HSEsol gives the (101) surface of rutile SnO2 (P42/mnm) (8.0 Å film) an E_vac − E_CBM of 6.1 eV. In experiments on SnO2 (P42/mnm), the electron affinity is 4.3 eV.
DSH gives Mn substituting for Fe in LiFeAl2O6 (C2/m) (1 in 5) (remark: not the ground state) a net spin magnetization integrated over the cell of 14 μB and a maximum site-projected spin moment of 3.720 μB.
DFT (PBEsol) gives the MgNi6In5(100) surface (C2/m) (6.5 Å film) a workfunction of 4.6 eV.
r2SCAN+rVV10 gives BeHgS2 (R3m) a calculated largest Eg near the Fermi energy of 1.171 eV and a calculated occupied-unoccupied gap of 1.171 eV.
r2SCAN meta-GGA gives LaLuW3O12 (Cc) (remark: doubtful) a mh* (harmonic average over directions) of 5.092 m₀.
HSE06 hybrid DFT gives the InAlTe3(010) surface (P21/c) (8.1 Å film) a calculated smallest valence-to-conduction band gap at the same k-point of 1.970 eV.
DFT (PBEsol) predicts that the LiCdPSe4(100) surface (I-4) (9.3 Å film) has a surface energy σ of 0.2 J/m^2.
r2SCAN meta-GGA predicts that a neutral B vacancy (site 2 of 2) in Ga2B3P5 (Imm2) (30-atom cell, from the pure elements) has an energy of formation of 3.3 eV.
vdW-DF3-opt2 gives the Sc4Ir3Ag(11-20) surface (R-3m) (11.4 Å film) a workfunction of 4.1 eV.
HSE06 hybrid DFT gives the Sc2Cu2Sn(100) surface (P4/mbm) (7.1 Å film) (remark: doubtful: it includes the strain energy of another functional's geometry) a surface energy σ of 1.4 J/m^2.
PET-OMAD-S (machine-learned potential) predicts that SrAg2GaSn (Imm2) has a lowest zone-centre optic mode frequency (negative when imaginary) of 61.50 cm⁻¹.
DFT (PBEsol) predicts that the Mo3IrPt2(100) surface (P2/m) (4.9 Å film) has a workfunction of 5.2 eV.
DFT (PBEsol) gives HfTa2Rh3Zn6 (Cmm2) a formation energy of -0.3 eV atom⁻¹.
r2SCAN meta-GGA gives neutral interstitial N (N_i) in Sc3ZnO (P63/m) (30-atom cell) a greatest distance moved by any host atom of 0.216 angstrom.
r2SCAN meta-GGA gives a neutral Ga vacancy defect (VGa) (next to 3 As and 1 Sb) in Ga2B4As3Sb3 (P3m1) (36-atom cell) an average outward breathing displacement of the defect's nearest neighbours of -0.285 angstrom and a greatest distance moved by any host atom of 0.356 angstrom.
r2SCAN meta-GGA gives a neutral Hf vacancy defect (VHf) in HfTa3C4 (I4/mmm) (32-atom cell) an average outward breathing displacement of the defect's nearest neighbours of 0.015 angstrom and a greatest distance moved by any host atom of 0.112 angstrom.
DFT (PBEsol) gives Mn2Rh9Cu (P4/mmm) an average DOS within approximately ±0.4 eV of the Fermi level of 1.228 states/eV per atom, a spin polarisation of the electronic states near the Fermi level of 27.67 % and a maximum site-projected spin moment of 2.447 μB.
r2SCAN meta-GGA gives a Pd atom occupying a Rh lattice site (PdRh) (site 1 of 3) in Sc2Ir3Rh3B4 (P2/m) (1 in 6) a cell length a of 5.328 angstrom, a lattice constant b of 3.087 angstrom, a unit-cell parameter c of 9.321 angstrom, an avg. dopant–NN distance (4 neighbors) of 2.221 angstrom and a volume change per atom of 0.530 %.
HSE06 hybrid DFT gives the V3W(110) surface (Fm-3m) (8.5 Å film) a workfunction of 4.9 eV.
HSE06 hybrid DFT predicts that the RuAl8(100) surface (I4/mmm) (12.6 Å film) has a workfunction of 3.9 eV.
vdW-DF2 predicts that In substituting for V in LuVO4 (C2/c) (1 in 4) has a net spin magnetization integrated over the cell of 2 μB and a maximum site-projected spin moment of 0.494 μB.
HSE06 hybrid DFT predicts that a Mg atom occupying a Na lattice site (MgNa) (site 1 of 2) in Na2AgPbCl6 (R3) (1 in 8) (remark: doubtful: it includes the strain energy of another functional's geometry) has an energy of substitution of -2.1 eV.
r2SCAN+D4 gives the CdZn4Te5(010) surface (Cm) (4.3 Å film) an ionization potential (IP) of 5.6 eV.
DFT (PBEsol) predicts that a neutral Ag vacancy defect (VAg) in Ag2CuTiS4 (I-42m) (40-atom cell) (remark: doubtful: the average over energy may be far from the value at the Fermi level itself, and can even change the other way) has an average DOS within approximately ±0.4 eV of the Fermi level of 0.589 states/eV per atom.